Calculated properties

compound; space group; case; method; remark; result
TiB2; P6/mmm; V migration by the interstitial mechanism; RPBE on r²SCAN geometries; "not checked against measurements; may not be converged with the cell's size"; solution energy at the highest saddle point, relative to bulk V 10.41 eV
TaN; P-62m, hexagonal; Ge hopping between interstitial positions; optB86b-vdW on r²SCAN geometries; "not checked against measurements; may not be converged with the cell's size"; solution energy at the highest saddle point, relative to bulk Ge 11.20 eV
MoSi2; I4/mmm; Mg migration by the interstitial mechanism; DFT-r2SCAN; "not checked against measurements; may not be converged with the cell's size"; solution energy at the highest saddle point, relative to bulk Mg 7.76 eV
Ta; P42/mnm, tetragonal; Ir hopping between interstitial positions; RPBE on r²SCAN geometries; not checked against measurements; solution energy at the highest saddle point, relative to bulk Ir 2.39 eV